DFT results

- FeNb3Zr2 [R-3m, rhombohedral]: MACE-MPA-0 (machine-learned potential) (remark: doubtful: it relaxed to a cell whose proportions differ from the given one's by over 8%) bulk modulus 137 GPa